CoRhF6 (R-3), (11-20) surface, 12.4 Å film by r²SCAN (remark: doubtful: the reference from which the result counts may be unsound) -> surface energy 0.79 J/m2